First-principles data

Compound, Case, Theory, Remark, Result
CH2CHCCH2 adsorbed on the Mo(110) surface, -, rev-vdW-DF2, -, "d_min(C–Mo), adsorbate C to surface Mo 2.13 Å; d_min(H–Mo), adsorbate H to surface Mo 2.05 Å; longest carbon-hydrogen bond length in the adsorbate 1.16 Å; longest carbon-carbon bond length in the adsorbate 1.48 Å"
Cl2O⁺ → Cl⁺ + ClO in the gas phase, -, ωB97M-V//ωB97X-D3(BJ), not checked against measurements, dissociation energy (T = 0 K) 3.69 eV
Te vacancy (V_Te) in an unsupported GaTe monolayer, -, r²SCAN+rVV10, such values missed their lab check, (0/−) acceptor level above the valence band 1.44 eV; (0/−) acceptor level below the conduction band 0.40 eV; CTL (0/-1) w.r.t. vacuum -4.09 eV; (−/2−) double acceptor level above the valence band 2.04 eV; (−/2−) double acceptor level below the conduction band -0.19 eV; CTL (-1/-2) w.r.t. vacuum -3.50 eV
adsorbed-state conversion of Ti(NH)F3 into Ti(HF)NF2 on (100)-oriented TiN with nitrogen/titanium surface termination, -, harmonic transition-state theory on r²SCAN+rVV10//rev-vdW-DF2, the same calculation in rev-vdW-DF2 missed its lab check on barriers, log10 of the forward rate constant in s⁻¹ at 200 °C -14.3; log10 of the forward rate constant in s⁻¹ at 300 °C -9.4; log10 of the forward rate constant in s⁻¹ at 400 °C -5.9
SiHCl* → SiCl* + H* on Rh(211), -, rev-vdW-DF2, -, length of the breaking Si-H bond in the transition state 2.02 Å; TS imaginary mode frequency with a frozen slab (absolute value) 520 cm-1; net Bader charge of the adsorbate at the transition state 0.47 e; ΔZPE‡ (forward) 0.01 eV
BHCl2 adsorbed on the Ru(0001) surface, -, RPBE//rev-vdW-DF2, the same calculation in rev-vdW-DF2 missed its lab check, "surface binding energy of the adsorbate, Eb (negative if bound) -1.05 eV; formation energy relative to HCl(g), BH3(g) and H2(g) -2.66 eV"
amorphous Si3N4 with 4.3 NH2 and 4.3 NH per 100 Å² of surface, "reaction NH2* + APTES → C9H22NO3Si* + NH3 (APTES = (3-aminopropyl)triethoxysilane), 1.16 nm² surface unit cell, gas-phase pressure of 10 Pa", transition-state theory on ωB97M-V//r²SCAN+rVV10, r2SCAN+rVV10 missed its lab check on sticking probabilities; crowded by its periodic images; its edge-sharing tetrahedra may be unusually reactive; one patch of a glass that a learned potential made; the slab has a lower form; with estimated vibrations, "log10 of the first-order rate constant for reaction of the adsorbed species, in s⁻¹, at 250 °C -2.8"
AlN(10-10) surface with each top-layer Al capped by one NH2 and each top-layer N by one H, "band of the N-H stretch of hydrogen-bonded NH bonded to Al and Hf (one mode per cell) at the reacting site after the step N-H* + HfCl4 → N-HfCl3* + HCl, slab model with a cell area of 0.9 nm²", PBEsol, not checked against measurements; the product may have lower forms, out-of-plane IR intensity per cell 16 km/mol
N on O's site in amorphous In-Ga-Zn oxide (In:Ga:Zn = 3:1:2), "at an O site originally bonded to In at 2.08 Å, In at 2.16 Å, In at 2.20 Å, In at 2.28 Å", HISS, "a learned potential made the glass; not checked against measurements, and a related check on crystals missed; a single hole may be bound too weakly; one site in one model", (+/0) donor level below the conduction band 1.75 eV; (0/−) acceptor level below the conduction band 1.44 eV; (+/0) donor level above the valence band 1.47 eV; (0/−) acceptor level above the valence band 1.78 eV
N_O in amorphous In-Ga oxide (In:Ga = 3:1), "site-averaged, Fermi level at the conduction band minimum (n-type limit), ½N2 and ½O2 references", r²SCAN, "a learned potential made the glass; not checked against measurements, and a related check on crystals missed", energy required to form the defect in charge state +1 5.00 eV; energy required to form the defect in charge state -1 4.32 eV
substitutional O at the Al site 2.7 Å below the Al-terminated γ-TiAl(110) surface, "O ends up off the lattice site after optimization, indexed with 4 atoms per unit cell", BEEF-vdW on rescaled rev-vdW-DF2 geometries, the same calculation in rev-vdW-DF2 missed its lab check on pure metals, "substitutional formation energy E_f (μ_O from gaseous H2O minus H2, μ_Al from bulk solid Al) 0.52 eV; impurity segregation energy, E(this site) − E(same site type 5.5 Å deep) -0.15 eV"
amorphous InGaZnO4 of low density (5.24 g/cm³), "O atom (neighbours Ga at 1.80 Å (which has 4 O), Zn at 1.92 Å (4 O), Zn at 1.94 Å (2 O); 2.68 Å from the defect) at an O vacancy (charge 0; the missing O was bonded to 1 Ga and 2 Zn; nearest metals Zn at 1.4 Å, Zn at 1.6 Å, Ga at 1.6 Å, Zn at 3.5 Å and Ga at 3.6 Å)", HSE06 ΔSCF on r²SCAN geometries, not checked against measurements; a learned potential made the glass, oxygen 1s core-level binding energy minus its mean value in the film without defects -0.09 eV